LAK on r2SCAN geometries predicts that an H atom (neighbours Zn at 1.71 Å (which has 3 O), In at 2.15 Å (5 O); nearest O at 2.63 and 2.70 Å) at an O vacancy holding one H (charge -1; as H on metal; the missing O was bonded to 1 In, 1 Ga and 1 Zn; nearest metals Zn at 1.8 Å, In at 2.4 Å, Ga at 2.8 Å, In at 2.9 Å and Zn at 3.0 Å) in low-density amorphous structure of InGaZnO₄ at 5.53 grams per cubic centimetre (remark: such values missed their lab check, which had only other elements; a learned potential made the glass; metals trap two of the electrons, and in HSE06 such forms are almost never as stable as charge +1; includes a lasting rearrangement of the glass) has a ²H quadrupolar coupling constant (C_Q) of 0.050 MHz and an asymmetry parameter of the nuclear quadrupole interaction of 0.13.